Calculated properties

crystal & space group & case & theory & remark & result \\
\hline
Ag$_3$P (trisilver phosphide) & Pm$\bar{3}$m & - & HISS & - & volume per atom 27.7 Å3/atom \\
ZrRuFeAl & F$\bar{4}$3m & - & GGA-PBEsol & - & elastic Debye temperature θ$_D$ 454.6 K \\
VNiBi & P6$_3$/mmc & - & GGA-PBEsol & not the ground state & D$_{calc}$ 11.20 g/cm³; mean nearest-neighbour (NN) spacing 2.631 Å; unit-cell parameter a 4.457 Å; lattice constant c 5.494 Å; average of the 9 shortest interatomic distances from the Bi site 2.765 Å \\
In$_4$NP$_2$As & Pm & under biaxial strain of -3% in the (100) plane & r2SCAN meta-GGA & - & volume per atom 22.4 Å3/atom \\